We ran HISS on interstitial H in amorphous Ga-Zn oxide (Ga:Zn = 2:1) (Fermi level at the conduction band minimum, against ½H2) (remark: a learned potential made the glass; not checked against measurements) and found that its standard deviation over samples of the formation energy at the most stable site (charge +1) is 0.17 eV and its standard deviation over samples of the formation energy at the most stable site (charge -1, counting only the hydride at -1) is 0.33 eV.